First-principles data

ZrO2:Sr (Pca2₁, 3.12% cation-site substitution, 1.56% of O sites vacant for charge balance), (001)-oriented film at -3% epitaxial strain, biaxial, one Zr31SrO63 special quasirandom structure, uniform switching in which polar layers become spacers and vice versa | r²SCAN (remark: not checked against measurements) | switching barrier 54.8 meV per formula unit | energy of the reversed state relative to the start, with the dopants left in place 29.9 meV per formula unit | spontaneous polarization (half the charge switched along c) 57.0 μC/cm²
surface reaction CH2C_ads → CHC_ads + H_ads on NiSi(111), Ni/Si termination | RPBE//rev-vdW-DF2 | activation barrier from the adsorbed reactant 1.65 eV
gaseous tetrakis(diethylamido)titanium (Ti(NEt2)4), Ti atom (bonded to 4 N), isolated molecule | r²SCAN ΔSCF on r²SCAN+rVV10 geometries (remark: its calibration, in a metal, may not carry over; less sure for a transition metal in a compound) | core-level Ti 2p3/2 binding energy (from the vacuum level, calibrated to one measured line) 460.38 eV
conversion of an adsorbed C6 ring into an adsorbed C6 chain on Rh(111), chain-C6: a chain of bare carbon atoms, ring-C6: a ring of bare carbon atoms | harmonic transition-state theory on optB88-vdW//rev-vdW-DF2 (remark: the same calculation in rev-vdW-DF2 missed its lab check on barriers) | log10 of the forward rate constant in s⁻¹ (200 °C) 2.0 | log10 of the forward rate constant in s⁻¹ (300 °C) 4.1 | log10 of the forward rate constant in s⁻¹ (400 °C) 5.6 | log10 of the backward rate constant in s⁻¹ (300 °C) -1.9
wurtzite gallium(III) nitride in P63mc, No. 186, Si dopant on a N site, charge 0, Cs but nearly C3v symmetry, local vibrational mode: the highest of 3, mainly a stretch of Ga-Si, in a phonon gap | RPBE at r²SCAN's lattice (remark: its lab check passed, but had no case like this) | harmonic wavenumber 487 cm-1
the aqueous reaction HF + Y(OH)2(OHf(OH)3)(H2O) → HfF(OH)3 + Y(OH)3(H2O), undissociated molecules at 1 mol/L in pure water, no explicit solvent | DLPNO-CCSD(T)/CBS//B3LYP-D4 plus ωB97M-V/SMD solvation (remark: checked against only a few measurements; the continuum hydrates HF too weakly) | Gibbs energy of reaction at 25 °C -34.5 kJ/mol
an O vacancy with 2 N in place of 2 O beside it near the interface of amorphous SiO2 on amorphous InGaZnO4, 1.3 Å into the amorphous InGaZnO4 from interface 1 | HISS (remark: one site in one model; a metastable level in HSE06; the glass itself may hold the carrier; the same calculation in HSE06 missed its lab check) | transition level above valence band of amorphous InGaZnO4 (-1/-2) 3.42 eV
LiNbO3 in R3c, LiNbO3-type structure, in shear on (0001) along [2-1-10], other stresses relaxed | PBEsol (remark: not checked against measurements) | engineering shear strain at the peak stress 14 %
gaseous GeMe3(SiH3), name: trimethyl(silyl)germane | ωB97M-V without VV10//ωB97X-D3(BJ) | dipole moment 0.96 D
bare tetragonal W2N(001), of the β-Mo2N type, in the lower form that is left once adsorbed atomic F is removed | r²SCAN+rVV10 (remark: the clean slab may have lower forms; the surface is metastable, as it has a lower form) | work function 3.82 eV
Si(100)-(2×1) with two H per dimer, one on each dimer atom, reaction MoCp2H2 → MoH(C5H5)2* + H* (opening one of the surface's Si-Si bonds; MoCp2H2 = bis(cyclopentadienyl)dihydridomolybdenum), surface cell area 1.18 nm² | r²SCAN+rVV10 | length of the new Mo-Si bond in the product 2.65 Å | length of the new H-Si bond in the product 1.49 Å
Sn-doped polar orthorhombic Hf0.5Zr0.5O2 (Pca2₁) with Sn on 6.25% of cation sites, 0 GPa, one Hf15Zr15Sn2O64 quasirandom supercell, spatially uniform +P to −P switching, tetragonal pathway | r²SCAN (remark: not checked against measurements) | switching barrier 57.7 meV per formula unit | energy of the reversed state relative to the start, with the dopants left in place 1.5 meV per formula unit | spontaneous polarization (half the charge switched along c) 49.7 μC/cm²
atomic O adlayer on N-terminated ε-TaN(10-11), supercell area of 1.12 nm² | rev-vdW-DF2 (remark: not checked against measurements; the surface itself rearranges; the thin slab's top layer has slid) | mean formation energy per adsorbate (12.5 per nm², against O2(g)) -3.47 eV
the gas-phase reaction Te(OMe)2 → Te(OMe) + OMe | a collision-limit estimate on r²SCAN-D4//PBE0-D3(BJ) (remark: not checked against measurements) | log10 of an upper bound on the high-pressure rate constant in s⁻¹ (200 °C) -4.9 | log10 of an upper bound on the high-pressure rate constant in s⁻¹ (300 °C) -0.8 | log10 of an upper bound on the high-pressure rate constant in s⁻¹ (400 °C) 2.1
TiCl4 adsorption complex on hydroxylated α-Al2O3(0001) (5.1 terminal OH/nm², 5.1 bridging OH/nm²), not dissociated, surface concentration 0.73E14 cm-2 | HSE06-D3//r²SCAN+rVV10 (remark: not checked against measurements) | adsorption energy (negative if bound) -1.20 eV
ZB gallium(III) arsenide, H interstitial defect adjacent to a H interstitial defect, charge 0, Cs but nearly D2d symmetry, local vibrational mode: the 2nd highest of 4, mainly a rattling of the whole H2 molecule | r²SCAN | share of the mode's kinetic energy (on one of the defect's two H) 0.54 | share of the mode's kinetic energy (on the other of the defect's two H) 0.45 | angle of the motion from a ⟨100⟩ direction (for one of the defect's two H) 21 degrees